First-principles data

At the HSE12s+SOC level, vulcanite copper monotelluride ((001) plane strained biaxially by +4.5%) shows a N(E) within ~0.2 eV of EF of 0.358 states/eV per atom and an average Fermi velocity of 7.029 10⁵ m/s. At the LDA level, HgSnSe (space group Cmme) (+1% biaxial strain in the (001) plane) shows a N(E) within ~0.2 eV of EF of 0.128 states/eV per atom, a strain-induced change in total energy of 2.106 meV atom⁻¹ and a direction-averaged in-plane stress σip (positive for tension) of 1.324 GPa. At the WC+SOC level, Nb2VMn3 (space group P4/mmm) ((110) plane strained biaxially by +3%) shows a N(E) within ~0.2 eV of EF of 0.419 states/eV per atom. According to revTPSS, ScPd2Ga2 (space group P-3m1) has a N(E) within ~0.2 eV of EF of 0.322 states/eV per atom. According to LAK, In4BP4Sb (space group R3m) (at 3 GPa) (remark: doubtful) has a N(E) within ~0.2 eV of EF of 0.065 states/eV per atom. According to rMS-RPBEl, Mo4W5 (space group P-3m1) (at the lattice parameters of Ta4W5) has a N(E) within ~0.2 eV of EF of 0.534 states/eV per atom. At the PBEsol level, 3C-silver (ε_[110] = +1%, uniaxial) shows a N(E) within ~0.2 eV of EF of 0.263 states/eV per atom, an average Fermi velocity of 14.18 10⁵ m/s, an orientationally averaged unscreened plasma frequency of 9.209 eV, a bulk resistivity × MFP, directional mean of 8.336 10⁻¹⁶ Ω m², a strain-induced change in total energy of 0.092 meV atom⁻¹ and a σ (uniaxial, tension positive) of 0.753 GPa. Experiment gives unstrained Ag (Fm-3m) a plasma energy of 9.2 eV (Drude fit with constant interband permittivity). At the LAK level, diniobium carbide (Nb2C) (space group P-3m1) (+2.4% (10-10) biaxial strain, out-of-plane dimension fixed) shows a N(E) within ~0.2 eV of EF of 0.287 states/eV per atom, an average Fermi velocity of 3.728 10⁵ m/s, a strain-induced change in total energy of 24.27 meV atom⁻¹ and a direction-averaged in-plane stress σip (positive for tension) of 10.99 GPa. According to rev-vdW-DF2, Zr4MgSn (space group I422) (at the lattice parameters of Zr4AlSn) has a N(E) within ~0.2 eV of EF of 1.018 states/eV per atom. According to HSE06, TaV2 (space group I4/mmm) (at the lattice parameters of ZrV2) has a N(E) within ~0.2 eV of EF of 1.187 states/eV per atom and an average Fermi velocity of 3.757 10⁵ m/s. At the PBEsol level, MnPbAl2 (space group I4/mmm) (at the lattice parameters of MnGaAl2) shows a N(E) within ~0.2 eV of EF of 0.721 states/eV per atom, an average Fermi velocity of 3.057 10⁵ m/s, a near-EF spin polarization of -30.30 % and a largest on-site spin moment of 1.924 μ_B. According to TASK, Cd2SnSiBi4 (space group I-4) has a N(E) within ~0.2 eV of EF of 0.019 states/eV per atom.